First-principles data

trigonal AuCu3Sn4 [P-3m1], iron-on-copper substitution (next to 1 Au, 1 Cu and 6 Sn), sublattice concentration 1/12 | r²SCAN+rVV10 | density of states N(E) averaged over approximately E_F ± 0.4 eV: 0.326 states/eV per atom | spin polarisation near the Fermi level: -10.39 % | net spin magnetic moment per cell: 2.274 μ_B | maximum atom-resolved spin moment: 2.341 μ_B
rhombohedral HfTaC2 [R-3m] | PW91 | density of states N(E) averaged over approximately E_F ± 0.4 eV: 0.262 states/eV per atom
Ni2ZnGe [Fm-3m] | revPBE | density of states N(E) averaged over approximately E_F ± 0.4 eV: 0.502 states/eV per atom
hexagonal WVSe2Te2 [P-6m2] | PBE | density of states N(E) averaged over approximately E_F ± 0.4 eV: 0.262 states/eV per atom | spin polarisation near the Fermi level: -30.15 % | maximum atom-resolved spin moment: 1.370 μ_B
Sc3CuRu2 [P-3m1] | PBEsol | density of states N(E) averaged over approximately E_F ± 0.4 eV: 0.518 states/eV per atom
monoclinic ZrTiCu2 [Cm], silver-on-titanium substitution (6-fold site), 25% Ag doping | LDA | density of states N(E) averaged over approximately E_F ± 0.4 eV: 0.962 states/eV per atom
SrPt2 [Fd-3m] | r2SCAN | density of states N(E) averaged over approximately E_F ± 0.4 eV: 0.533 states/eV per atom
hexagonal HfZr3 [P63/mmc], tantalum-on-hafnium substitution, sublattice concentration 1/6 | PBEsol | density of states N(E) averaged over approximately E_F ± 0.4 eV: 1.065 states/eV per atom